Simulation summary

Formula; Space group; System; Theory; Remark; Result
α-quartz SiO2; P3221; Zr on Si's site next to a vacancy of Si; r²SCAN; Zr_Si–v_Si can rearrange into a lower defect; "Eb for (Zr(Si)-V(Si)) (q = 0) from Zr(Si) (q = 0) + V(Si) (q = 0) (energy cost of separating the pair) 2.58 eV; Eb for (Zr(Si)-V(Si)) (q = -1) from Zr(Si) (q = 0) + V(Si) (q = -1) (energy cost of separating the pair) 4.22 eV"
Bi6WO12; No. 148; oxygen vacancy (V(O)), site 18f at 0.04 0.2 0.39; r2SCAN+rVV10 with HSE06 band edges; further charges may be stable; "E(2+/0) - E_VBM 2.05 eV; E_CBM - E(2+/0) 1.28 eV"
TmOI; P4/nmm; interstitial Tm; r2SCAN+rVV10 with HSE06 band edges; -; "zero-phonon energy for electron capture at a centre of charge +3 2.66 eV; relaxation energy E_rel (electron capture, initial charge +3) 0.49 eV; mean energy of the phonons coupled to electron capture by a center of charge +3 31 meV; classical electron capture barrier for charge state +3 2.36 eV; emission peak energy for radiative electron capture in charge state +3 2.16 eV; PL band width W(300 K) for electron capture by the +3 state 0.40 eV"
beta-carborundum; -; boron–vacancy complex (B(Si)–V(Si)); HSE06; "B_Si–v_Si can rearrange into a lower defect; shallow levels aren't counted"; most negative stable charge state -2 e
MgHgO2; R-3m; interstitial O, in equilibrium with the phases into which the crystal would decompose; r2SCAN with HSE06 band edges; -; defect formation energy at mid-gap 2.75 eV
BaNiO2; No. 63; chlorine dopant on an oxygen site (Cl(O)); r2SCAN with HSE06 band edges; -; "zero-phonon energy for electron capture at a centre of charge +1 1.39 eV; relaxation energy E_rel (electron capture, initial charge +1) 0.79 eV; mean energy of the phonons coupled to electron capture by a center of charge +1 51 meV; HR factor S, lower limit (e⁻ capture, charge state +1) 15.5; classical electron capture barrier for charge state +1 0.12 eV; emission peak energy for radiative electron capture in charge state +1 0.60 eV"
Ag3SbF12; P-1; (110) surface, ending in F over F and 2 F, from the bulk band edges; HSE06; -; ionisation energy 9.19 eV
CaAlTaO5; C2/c; Mn on Ta's site; r2SCAN with HSE06 band edges; -; "zero-phonon line for hole capture in charge state -2 3.85 eV; Franck–Condon shift for hole capture at charge -2 1.29 eV; average phonon energy for hole capture in charge state -2 74 meV; lower-bound estimate of the Huang–Rhys parameter S for hole trapping in charge state -2 17.4; classical barrier ΔEb for non-radiative hole capture in the -2 charge state 1.26 eV; emission peak energy for radiative hole capture in charge state -2 2.56 eV"
Cd2Zn2Te3Se; C2; (30-1) surface, ending in ZnTe over Cd2TeSe; r2SCAN+rVV10; -; "change in distance of the outermost Zn atoms from the slab midplane on relaxation -0.62 Å; change in distance of the outermost Te atoms from the slab midplane on relaxation 0.25 Å"
rocksalt mercury(II) telluride(100) surface; No. 225; HgTe-terminated, with HgTe beneath; r2SCAN+rVV10; -; directionally averaged tensile surface stress 1.2 N/m
Ba2SrCaSe4; P2/m; (20-1) surface, ending in half a plane of SrCa over Se; r2SCAN+rVV10; -; computed Eg(surface) 2.27 eV
MgBe2Te3; No. 9; magnesium-on-beryllium antisite defect (Mg(Be)), site 4a at 0.5 0.24 0.99, in the growth that favours it most; r2SCAN+rVV10 with HSE06 band edges; -; defect formation energy at mid-gap 0.17 eV